DFT results

C7H7ClO2S in P21/c; r²SCAN+rVV10; absolute value of the nuclear quadrupole coupling constant of chlorine: 68.8 MHz; highest nuclear quadrupole resonance frequency of chlorine: 34.4 MHz
V3AsN in Cmcm; r2SCAN; logarithmic derivative of the magnetic moment with respect to volume: 5.50; bulk modulus: 152 GPa